Calculated properties

We ran r2SCAN+rVV10 on layered hexagonal (held flat) AlN with Sr on 8.33% of the cation sites and Hf on 8.33% of the cation sites (stress-free, one quasi-random Al40Sr4Hf4N48 cell) and found that its effective coordination number of N is 4.0 and its mean bond length of N is 1.969 Å.
We ran r2SCAN+rVV10 on AlN with dual cation substitution by Ca (8.33%) and Hf (8.33%) in the layered-hexagonal (h-BN-type) phase, layers held planar (in-plane lattice fixed to that of wurtzite (0001) at 0% biaxial strain, one Al<sub>40</sub>Ca<sub>4</sub>Hf<sub>4</sub>N<sub>48</sub> special quasirandom structure) and found that its effective coordination number of N is 3.3 and its mean bond length of N is 1.859 Å.
When AlN with dual cation substitution by Mg (8.33%) and Ti (8.33%) in the layered-hexagonal (h-BN-type) phase, layers held planar (in-plane lattice fixed to that of wurtzite (0001) at +1% biaxial strain, one Al<sub>40</sub>Mg<sub>4</sub>Ti<sub>4</sub>N<sub>48</sub> special quasirandom structure) is calculated with r2SCAN+rVV10, the effective coordination number of N is 3.9 and the mean bond length of N is 1.873 Å.